First-principles data

formula  space group  case  functional  remark  result  measured
LaY2In3  P4/mmm  -  DFT (PBEsol)  -  a-axis lattice constant 3.749 angstrom; lattice constant c 11.42 angstrom; theoretical density 6.838 g/cc; mean nearest-neighbour distance 3.234 angstrom  -
triclinic Al2Cd2CaSe6  #1  -  r2SCAN meta-GGA  without LO-TO splitting  highest optical phonon frequency at Γ 384 cm⁻¹  -
monoclinic ZnAg2SiS4  #7  -2% uniaxial strain along [001]  r2SCAN+D3(BJ)  -  calculated minimum direct band gap 2.438 eV  unstrained ZnAg2SiS4 (Pc): optical gap = 3.28 eV
hexagonal lithium monoboride (LiB)  #194  -  DFT-LDA  -  density of electronic states g(E) within roughly 0.2 eV on either side of the Fermi level 0.157 states/eV per atom; average band velocity magnitude at EF 5.722 10⁵ m/s  -
monoclinic Al2W3Si4  #5  -  TM  -  calculated VBM–CBM gap 0.0 eV  -
trigonal strontium arsenide (Sr3As2)  #164  -  WC  doubtful: it relaxed to a cell whose proportions differ from the given one's by over 8%  calculated VBM–CBM gap 1.1 eV  -
hexagonal Zn3Ba2Si  #187  -  r2SCAN meta-GGA  -  phonon-limited in-plane resistivity ρab at 300 K 29.93 micro-ohm cm; c-axis electron-phonon resistivity at 300 K 130.1 micro-ohm cm; electron-phonon coupling strength λ 0.423; 300 K electron mean free path 5.880 nm  -
GaNbO4  F-43m  -0.75% uniaxial strain along [110]  PET-OMat-S (machine-learned potential)  -  E_strained − E_unstrained 0.205 meV per atom; σ (uniaxial, tension positive) -0.355 GPa  -
CaTiZnGa  F-43m  -  DFT-LDA  doubtful  ΔHf -0.1 eV atom⁻¹  -
ZnHfN2  I-42d  -  PET-MAD-S 1.6 (machine-learned potential)  without LO-TO splitting  highest optical phonon frequency at Γ 718 cm⁻¹  -
trigonal Hg3Cd3Se5Te  #156  -1.5% biaxial strain in the (10-10) plane  HISS  -  calculated minimum direct band gap 0.284 eV; E_strained − E_unstrained 3.789 meV per atom; mean biaxial stress (tension positive) -1.309 GPa  -
trigonal PtTiS2Se2  #156  -  HSE06+D3(BJ)  -  calculated minimum direct band gap 0.482 eV  -
orthorhombic Al5PAs2Sb2  #44  -  r2SCANh  -  calculated minimum direct band gap 1.743 eV  -
trigonal Rb2K2SeSO6  #156  -  DFT-LDA  -  mean high-frequency relative permittivity 2.606; mean long-wavelength refractive index 1.614; optical birefringence (extraordinary minus ordinary) -0.034  -
CaZnGa2Al  I-4m2  -  r2SCAN+SOC  -  density of electronic states g(E) within roughly 0.2 eV on either side of the Fermi level 0.190 states/eV per atom  -
Ga2Al3P4As  Imm2  at 8 GPa  r2SCAN meta-GGA  -  min. optical phonon freq. at Γ (imag. as negative) 77.78 cm⁻¹  -